First-principles data

| Compound | Symmetry | System | Functional | Remark | Result |
|---|---|---|---|---|---|
| RbBaTa$_{2}$Nb$_{3}$O$_{9}$ | P4mm | - | DFT (r2SCAN) | - | bulk modulus 191 GPa |
| BeWO$_{4}$ (beryllium tungstate) | Pm-3n | neutral point defect v$_{\mathrm{W}}$, W-rich chemical potentials | DFT (r2SCAN) | - | energy of formation 13.64 eV |
| ZnAlPS | Pca21 | Be on Al's site | the study of a defect (r2SCAN, against HSE06's band edges) | - | dopant formation energy ΔE$_{f}$ at E$_{F}$ = E$_{VBM}$ + E$_{g}$/2 0.45 eV |
| Er$_{4}$Co$_{2}$NiSi$_{3}$I | P-6m2 | - | DFT (r2SCAN) | - | mean atomic volume 19.9 Å³/atom |
| VRu3 | P63/mmc | - | DFT (r2SCAN) | - | bulk modulus 293 GPa |
| MgNiScTaO$_{6}$ | R3 | - | HSE06, on the structure from r2SCAN+U, of the electrons alone, at long wavelengths | - | real part of the refractive index 2.026; n$_{max}$ − n$_{min}$ 0.002 |
| CuNi2Te2 | Pmm2 | - | DFT (r2SCAN) | - | net spin moment 0.00 Bohr magnetons per atom |
| Li$_{2}$SrAl$_{2}$O$_{2}$N$_{2}$ | P4$_{2}$/m | - | r2SCAN+rVV10 | - | mean atomic volume 11.0 Å³/atom |
| Lu8Si4O19(O2) | P1 | - | DD-r2SCANH with spin-orbit coupling | - | bandgap difference (lowest direct − fundamental, DD-r2SCANH) 0.05 eV |
| CuBe$_{2}$AlTe$_{4}$ | I-42m | point defect H$_{\mathrm{i}}$ | r2SCAN+rVV10, against HSE06's band edges | - | donor ionization energy 1.73 eV; acceptor ionization energy 0.60 eV; trap depth of the deepest defect level, relative to the nearest band edge 0.60 eV; H⁺ interstitial formation energy at the valence band edge 1.43 eV |
| Sc$_{4}$HfSiO$_{4}$(AsO$_{4}$)$_{4}$ | Imma | neutral point defect v$_{\mathrm{O}}$, O-rich chemical potentials | DFT (r2SCAN) | - | energy of formation 2.03 eV |
| Gd$_{5}$IrSb$_{4}$ | I4/m | - | r2SCAN+rVV10 | - | ρ 8.43 g/cm^3; energy relative to competing phases 151 meV per atom; E$_{coh}$ 5.11 eV atom⁻¹ |
| Cs12LiAg5BiTa5Te20Se4 | F222 | neutral Ag vacancy, Ag-rich | r2SCAN+rVV10 | - | energy of formation 1.31 eV |
| Y$_{2}$Si$_{3}$O$_{3}$N$_{4}$ melilite | - | - | DFT (r2SCAN) | - | mean atomic volume 11.8 Å³/atom |
| delafossite AgScO$_{2}$ | R-3m | - | DFT (r2SCAN) | - | r2SCAN-calculated ε$_{inf}$ 5.38 |
| Na$_{3}$CuAl$_{4}$O$_{8}$ | P1 | - | DFT (r2SCAN) | - | modulus of elasticity in shear 46 GPa; elastic modulus 120 GPa |
| LiGaSiTeS$_{3}$ | P1 | (01-1) face | DFT (r2SCAN) | may be polar | surface energy γ 0.44 J m⁻² |
| InIrTeS$_{3}$ | P3m1 | - | r2SCAN+rVV10 | - | theoretical electronic band gap 0.85 eV |
| ZnNiF$_{6}$ | R-3 | - | r2SCAN+rVV10 | - | ΔE$_{f}$ -2.09 eV atom⁻¹ |
| Hf$_{2}$B$_{3}$ | Cmcm | - | DFT (r2SCAN) | - | ρ 11.67 g/cm^3; energy relative to competing phases 7 meV per atom; E$_{coh}$ 7.21 eV atom⁻¹; density of states at the Fermi energy 0.23 per eV per atom |
| Hf2Ta4Rh7Sb7 | P1 | (1-32) surface | DFT (r2SCAN) | may be polar | surface energy γ 1.77 J m⁻² |
| Hf$_{3}$Au$_{2}$N$_{2}$ | Pmmn | (001) face | DFT (r2SCAN) | - | surface energy γ 1.14 J m⁻² |
| Cs$_{4}$Zr$_{12}$C$_{9}$O$_{6}$ | P-3 | (0001) face | r2SCAN+rVV10 | - | surface energy γ 0.08 J m⁻² |
| Li$_{16}$Ca$_{8}$Si$_{7}$O$_{28}$(O$_{2}$)$_{2}$ | I-42m | - | hybrid DFT (HSE06) | - | mean atomic volume 10.5 Å³/atom |